{"formula": "Ni5Ga3", "sg": "Pbam", "case": "no spin", "xc": "r²SCAN", "density [g/cm³]": 9.08, "cohesive energy [eV/atom]": 4.33, "states at Fermi level [per eV per atom]": 0.528}
{"formula": "CoCl2", "sg": "P-3m1", "xc": "r²SCAN+rVV10", "density [g/cm³]": 3.52, "energy above competing phases [meV/atom]": -230, "cohesive energy [eV/atom]": 3.61, "expt.": "CoCl2 (R-3m): density = 3.4 g/cm³ (298 K), cohesive energy = 3.42 eV per atom (heats of formation)"}
{"formula": "Ni17Y2", "sg": "C2/m", "xc": "PBE", "density [g/cm³]": 8.11, "energy above competing phases [meV/atom]": 37, "cohesive energy [eV/atom]": 4.87, "states at Fermi level [per eV per atom]": 1.43, "expt.": "Ni17Y2 (P63/mmc): density = 8.126 g/cm³ (from lattice constants)"}
{"formula": "Na2GaH5", "sg": "I-42d", "xc": "r²SCAN", "density [g/cm³]": 1.78, "energy above competing phases [meV/atom]": 29, "cohesive energy [eV/atom]": 2.25}
{"formula": "Li5BO4", "sg": "Pmmn", "xc": "r²SCAN", "density [g/cm³]": 2.29, "energy above competing phases [meV/atom]": 50, "cohesive energy [eV/atom]": 4.78}
{"formula": "Co4O5", "sg": "C2/m", "xc": "r²SCAN+U", "density [g/cm³]": 5.62, "energy above competing phases [meV/atom]": 219}
{"formula": "AuCsTe", "sg": "Pmma", "xc": "r²SCAN+rVV10", "density [g/cm³]": 6.51, "cohesive energy [eV/atom]": 3.16}
{"formula": "Cd2P3Cl", "sg": "C2/c", "xc": "r²SCAN", "density [g/cm³]": 4.32, "energy above competing phases [meV/atom]": 1, "cohesive energy [eV/atom]": 2.76}
{"formula": "SrLaAsTe", "sg": "R3m", "xc": "r²SCAN+rVV10", "density [g/cm³]": 5.39, "energy above competing phases [meV/atom]": 73, "cohesive energy [eV/atom]": 4.80}
{"formula": "AlCr2Si3", "sg": "C2", "case": "NSP calculation", "xc": "r²SCAN", "density [g/cm³]": 4.94, "cohesive energy [eV/atom]": 4.27, "states at Fermi level [per eV per atom]": 0.94}
{"formula": "Cs4TlSbCl12", "sg": "P4/mmm", "xc": "r²SCAN+rVV10", "density [g/cm³]": 3.89, "energy above competing phases [meV/atom]": -21, "cohesive energy [eV/atom]": 3.01}
{"formula": "RbF", "sg": "P63/mmc", "xc": "PBE", "density [g/cm³]": 3.04, "cohesive energy [eV/atom]": 3.59, "expt.": "RbF (NaCl structure, Fm-3m): density = 3.8665 g/cm³, cohesive energy = 3.8 eV per atom"}